Calculated properties

compound & space group & system & functional & remark & result \\
\hline
clean GaN(10-10) slab & - & B atom (bonded to 3 F, and to N of the surface) of intact adsorbed BF3, coverage 1.01 × 10¹⁴ cm⁻² & r2SCAN ΔSCF on r2SCAN+rVV10 geometries & its lab check passed, but had no case like this; partly dissociated, with a bond stretched by over 18% & E$_B$(B 1s) (adsorbate-free surface E$_{vac}$ = 0, calibrated to one experimental line) 198.29 eV \\
TiSi2 & Fddd & I migration by the interstitial mechanism, at rest I takes a site of Si and pushes that atom out, with a the shortest axis and c the longest, in the fastest direction, along [001], under 1 bar each of HI and H2, as if the solution stayed dilute and no compound formed & r2SCAN + harmonic transition-state theory & not checked against measurements; the small cell strains the interstitial, raising its energy; the small cell strains the saddle, raising its energy; one saddle of the network is mostly a move of host atoms, with an assumed prefactor; one hop wasn't confirmed by a DFT saddle, so a barrier may be higher & log10 permeability in atoms/(m·s) at 100 °C -90.3; log10 permeability in atoms/(m·s) at 400 °C -42.5; log10 permeability in atoms/(m·s) at 800 °C -20.3 \\
β-Si$_3$N$_4$(0001) surface with 6.0 NH$_2$ and 6.0 NH groups per nm² & - & surface N atom (bonded to H and Si, and to Zr of the adsorbate; accepting an H bond from N, donating an H bond to N; 0.1 Å above the adsorbate-free surface's top heavy atom) beside the adsorbed product of the step N-H* + Zr(NEtMe)4 → N-Zr(NEtMe)3* + HNEtMe, coverage 0.67 × 10¹⁴ cm⁻² & r2SCAN ΔSCF on r2SCAN+rVV10 geometries & its lab check passed, but had no case like this; the product may have lower forms & E$_B$(N 1s) (adsorbate-free surface E$_{vac}$ = 0, calibrated to one experimental line) 400.18 eV; ΔBE(N 1s) vs. the substrate peak -0.24 eV; N 1s initial-state shift vs. the substrate line -0.20 eV; final-state term of ΔE$_B$(N 1s) relative to the substrate peak -0.04 eV \\
the reaction H2O* → OH* + H* on Ru(0001) precovered with 2.5 acac per nm² & - & 1.59 nm² cell, acac: acetylacetonate & rev-vdW-DF2 & - & TS O···H distance (bond cleavage) 1.46 angstrom; magnitude of the imaginary vibrational wavenumber at the saddle point, slab kept rigid 1110 1/cm; net QTAIM charge on the adsorbate in the transition state -0.34 e; ZPE correction to the forward barrier -0.23 eV \\
O vacancy–N complex near the amorphous Al$_2$O$_3$/bixbyite In$_2$O$_3$(001) interface & - & 4.7 Å inside the bixbyite In$_2$O$_3$ layer, measured from interface 1 & hybrid DFT (HSE06) & one site in one model; the defect moves or rebonds away from this site; includes a wider rearrangement of the stack; this method missed its lab check & +4/+2 transition level above the VBM of bixbyite In$_2$O$_3$ 1.51 eV \\
h-BN & - & Mg on the B site, total spin moment of 2 μB in the +1 charge state and 1 μB in the 0 charge state & HISS & it has rearranged away from the named sites; this method missed its lab check & transition level ε(+/0) measured from the VBM 1.26 eV; transition level ε(+/0) measured down from the CBM 5.00 eV \\
gaseous Si(vinyl)Cl3 & - & name: trichloro(vinyl)silane & G0W0@ωB97X-D3(BJ)//ωB97X-D3(BJ) & - & electron binding energy of occupied level 7, numbered downward from the highest with degenerate levels taken together 14.6 eV; electron binding energy of occupied level 8, numbered downward from the highest with degenerate levels taken together 14.7 eV; electron binding energy of occupied level 9, numbered downward from the highest with degenerate levels taken together 15.3 eV; electron binding energy of occupied level 10, numbered downward from the highest with degenerate levels taken together 16.5 eV; electron binding energy of occupied level 11, numbered downward from the highest with degenerate levels taken together 17.8 eV; electron binding energy of occupied level 12, numbered downward from the highest with degenerate levels taken together 20.0 eV \\
RuAl (CsCl prototype), Σ5 (210)[001] symmetric tilt GB, Ni on Ru site & - & 1 solute atom per 1.19 nm² & RPBE & not checked against measurements & segregation energy at the most stable site, relative to a substitutional site in bulk RuAl (negative = favorable segregation) 0.09 eV \\
AlIr & Pm-3m & Mn on the Al site & DFT (r2SCAN) & - & Mn Bader charge 0.96 e; local magnetic moment on Mn 3.84 μ_B; Ω$_{rel}$ 1.3 Å^3; shortest Mn-Ir interatomic distance 2.63 angstrom; shortest Mn-Al interatomic distance 2.97 angstrom \\
a shorted capacitor of monoclinic (P21/c) ZrO2 (001) between Ni(001) electrodes & - & 8 cation planes thick, clamped to the polar phase's lattice, twofold axis a along the polar phase's long axis, fcc Ni strained to fit the film, abrupt single-domain model & PBEsol on r2SCAN+rVV10 geometries & not checked against measurements & magnitude of the film's internal electric field along the surface normal 0.0 MV/cm \\
rutile (O$_2$Ti) & - & Ta on the Ti site, charge 0, spin 1/2, about C2v symmetry, nucleus: Ti with 6 O at 1.86 to 2.03 Å, 2.86 Å from the atom with the most spin, the higher in isotropic coupling's size of 2 such & DD-PBE0 on HSE06 geometries & hardly checked against measurements for such a metal; the defect's images may have set the spin's place; much of the isotropic part may be the PAW potential's error; the orbital term is left out, and may be large & ⁴⁷Ti Fermi contact term a$_{iso}$ 3.08 MHz \\
an extra W atom in amorphous Zr2Al2O7 & - & charge +2, Fermi level at mid-gap, mean over cells' lowest sites & DD-PBE0 on r2SCAN geometries & not checked against measurements; a learned potential made the glass & incorporation energy relative to an isolated W atom -5.45 eV \\
8-formula-unit BaZrO$_3$ perovskite supercell with 6 Hf substituted for Zr & - & one quasi-random cell, stress-free, space group Pmma, pseudocubic axes a ≤ b ≤ c, single domain at 0 K and fixed strain & DFT-PBEsol & not checked against measurements; its symmetry isn't settled & effective dielectric constant along the b axis over a ±1 MV/cm field range 46.2; induced dipole moment per unit volume along b in a 1 MV/cm field 4.00 μC/cm²; ESD at 1 MV/cm along b 2.01 J/cm³ \\
RuTi & Pm-3m & Pd migration by the vacancy mechanism, on Ru's site, paired with a vacancy of Ru & PBEsol on r2SCAN geometries & the same calculation in r2SCAN missed its lab check; an upper bound & diffusion activation energy at constant vacancy concentration 3.91 eV \\
InGaAs2 & - & recoiling As atom, CuAu-ordered zinc blende structure, bonded to 2 Ga and 2 In, 144-atom cell at 0 K, kicked about 3° off [111], 70° from pointing at a bonded neighbour, on a line that passes 2.2 Å from the As atom 3.3 Å ahead, one trajectory after a recoil of 9.95 eV & PBEsol on r2SCAN geometries & not checked against measurements & max. PE over trajectory frames (perfect lattice taken as zero) 7.43 eV \\
bare CoSi2(111), ending in a Si-Co-Si trilayer & - & surface Co atom (bonded to 7 Si, and to Ru of the adsorbate; 0.7 Å below the adsorbate-free surface's top heavy atom) beside intact adsorbed RuO4, coverage 0.91 per nm² & PBEsol ΔSCF on r2SCAN+rVV10 geometries & its lab check passed, but had no case like this; partly dissociated, with a bond stretched by over 18%; may be in another magnetic state; its calibration, in a metal, may not carry over; at best metastable, as a reacted form is lower; a bond of the surface opens & BE(Co 2p3/2) relative to the Fermi edge with single-line experimental calibration 778.45 eV \\
AlAs & - & Ru at an interstitial site, most stable configuration on the diffusion path & DFT-PBEsol & not checked against measurements & elastic dipole P at charge 0, with P$_{ij}$ = P δ$_{ij}$ (positive for expansion of the host) 1.7 eV \\
amorphous In-Ga-Zn oxide (In:Ga:Zn = 2:3:1) & - & O atom (bonded to 3 In and 1 Ga at 1.92 to 2.63 Å), defect-free, quenched sample 4 & r2SCAN with semicore states & such values missed their lab check; a learned potential made the glass & ¹⁷O NMR quadrupolar coupling parameter C_Q 2.49 MHz \\
the reaction SiBrI* → SiI* + Br* on Mo/Si-terminated tetragonal MoSi2(110) & - & - & optB88-vdW//rev-vdW-DF2 & not checked against measurements & ΔE of reaction with adsorbates at infinite separation -0.16 eV \\
AsGa & - & Mo at an interstitial site, total spin moment of 1 μB in the +1 charge state and 0 μB in the 0 charge state & hybrid DFT (HSE06) & - & ΔQ (+1/0) 2.55 amu^½ Å; ΔR$_{max}$ between charge states +1 and 0 0.14 angstrom \\
bare monoclinic HfO2(-111) & - & O atom (bonded to C, and to Hf of the surface) of intact adsorbed CF3COOH, coverage 0.76 per nm² & PBEsol ΔSCF on r2SCAN+rVV10 geometries & not checked against measurements; at best metastable, as a reacted form is lower; a bond of the surface opens & O 1s XPS chemical shift referenced to the O atom bonded to C in the free CF$_3$COOH molecule -2.68 eV \\
InAlP2 & P-4m2 & interstitial As & r2SCAN with HSE06 band edges & a lower state may be missing & ZPL energy for electron capture by the +1 charge state 1.19 eV \\
reaction [CH3][N]1[SiH]2[N]([CH3])[C]12[CH3]* → cyclo[C(CH3)(NCH3)N(CH3)SiH]* on Ni(111) & - & - & harmonic transition-state theory on RPBE//rev-vdW-DF2 & it probably has a faster way to split; only an estimate, as no saddle converged & log10(k$_1$/s⁻¹), forward step, T = 200 °C -8.7; log10(k$_1$/s⁻¹), forward step, T = 300 °C -5.5; log10(k$_1$/s⁻¹), forward step, T = 400 °C -3.3; log10 of the reverse rate constant in s⁻¹ at 300 °C 12.0; log10 of the reaction probability per incident gas molecule at 300 °C -2.4 \\
2×1 dimer-reconstructed diamond(100) surface, one H per dimer atom & - & etch step (*C)2(*CH)CH + F2(g) → (*C)2CHF + *CHF (F2 breaking the C-C dimer bond), surface area of 1.01 nm² per cell & ωB97M-V//r2SCAN+rVV10 & not checked against measurements & product energy with respect to the separated reactants -2.32 eV; best-site reaction energy, ΔE$_r$, with the separated reactants as the zero of energy -2.86 eV \\
clean Ir(111) & - & ordered monolayer of the alkyne C10H18 (R-C≡CH → RCC* + ½ H2, R = octyl), molecular coverage 4.49 nm⁻², 2 per periodic cell & BEEF-vdW on rev-vdW-DF2 geometries & not checked against measurements & substrate work function before coating 5.72 eV \\
interface model of orthorhombic Hf$_{0.5}$Zr$_{0.5}$O$_2$(100) on a-SiO$_2$ & - & O atom (bonded to 1 Si at 1.70 Å, 1 Hf at 2.11 Å and 1 Zr at 2.24 Å; 2.4 Å from the defect's centre; 0.4 Å into the orthorhombic Hf0.5Zr0.5O2 from the interface) at an O vacancy with 2 La in place of Zr and Hf beside it (charge 0; 0.8 Å into the orthorhombic Hf0.5Zr0.5O2 from the interface) in a stack & hybrid DFT (HSE06) & one small model of the interface; the alloy is an ordered stand-in & IAO atomic charge of oxygen in the electronic ground state -0.83 e \\
CSi & P6$_3$mc & P_C at the C core of the Frank partial bounding an intrinsic stacking fault, 4H polytype, b = 1/4[0001], ξ along ⟨11-20⟩, faulted (0001) plane, lowest-energy core among those searched, 12.3 Å line length per defect & DFT (r2SCAN) & - & shortest bond length of P at the dislocation core in the +1 charge state 1.81 angstrom; Loewdin partial charge of the phosphorus atom at the dislocation core, for overall defect charge +1 0.62 e; separation between the most favourable binding site and the centre of the dislocation core in charge state +1 0.3 angstrom; Voronoi excess volume, before segregation, of its most favourable core site at charge +1 -14.0 % \\
hexagonal La2O3 & P-3m1 & N on O's site next to Si on La's site, charge +3, spin 1/2, on the O site with 4 La at a mean 2.39 Å, about C1 symmetry, nucleus: O with 1 N at 1.36 Å and 4 La at 2.71 to 3.03 Å, 1.36 Å from the atom with the most spin & hybrid DFT (HSE06) & - & smallest-magnitude principal value of the ¹⁷O hyperfine tensor 18.5 MHz; ¹⁷O A-tensor eigenvalue of intermediate magnitude 22.3 MHz; largest-magnitude principal value of the ¹⁷O hyperfine tensor -127 MHz; core-polarization contribution to the ¹⁷O isotropic hyperfine coupling constant 40.0 MHz \\
reaction Hf(N(CH3)2)4(g) + SiH3N(CH3)2(g) → HfSi(s) + HN(CH3)2(g) + 4 CH3NCH2(g) + 3 H2(g) & - & - & r2SCAN+rVV10//rev-vdW-DF2 & this method missed its lab check, putting depositions too far uphill & reaction energy (electronic) 5.66 eV; thermodynamic driving force as ΔG of reaction at 200 °C, each gas at 1 bar 1.20 eV; thermodynamic driving force as ΔG of reaction at 300 °C, each gas at 1 bar 0.40 eV; thermodynamic driving force as ΔG of reaction at 400 °C, each gas at 1 bar -0.40 eV \\
O interstitial near the Al$_2$O$_3$/Al$_{0.25}$Ga$_{0.75}$N(0001) interface & - & 3.8 Å into amorphous Al$_2$O$_3$ from interface 1 (Ga face, (0001), of Al$_{0.25}$Ga$_{0.75}$N against Al$_2$O$_3$), bonded to 2 Al + 1 O at charge 0 and to 3 Al at charge -2 & TASK & one site in one model; the same calculation in HSE06 missed its lab check & E$_t$ − E$_v$ (0/-2), Al$_{0.25}$Ga$_{0.75}$N 0.85 eV \\
amorphous In-Ga oxide (In:Ga = 1:5) & - & O atom (bonded to 2 Ga; 2.56 Å from the defect) at an O vacancy holding one H (charge +1; as H on metal; the missing O was bonded to 3 Ga; nearest metals Ga at 1.5 Å, Ga at 1.9 Å, Ga at 3.4 Å, Ga at 3.6 Å and Ga at 3.6 Å) & DFT (r2SCAN) & such values missed their lab check; a learned potential made the glass; includes a lasting rearrangement of the glass & ¹⁷O NMR quadrupolar coupling parameter C_Q -7.45 MHz; EFG asymmetry parameter η 0.04 \\
ZrO$_2$:(Sr,Nb) in the polar Pca2₁ phase, on 3.12% and 6.25% of cation sites respectively & - & unstressed, one Zr$_{29}$Nb$_2$SrO$_{64}$ special quasi-random structure, single-domain, long axis labelled 1, positive 3 along the polarization relative to the fluorite parent phase & r2SCAN+rVV10 & not checked against measurements & piezoelectric charge coefficient (d33) -2.7 pm/V; piezoelectric charge coefficient (d31) -3.5 pm/V; piezoelectric charge coefficient (d32) -3.2 pm/V; piezoelectric charge coefficient (d15) -2.8 pm/V; piezoelectric charge coefficient (d24) 9.8 pm/V; substrate-clamped piezoelectric response d33,f along c -4.83 pm/V \\